Computed values

Formula	Symmetry	Method	Computed band gap [eV]
MnPaI₆	C2/m	HSE06 hybrid DFT	2.95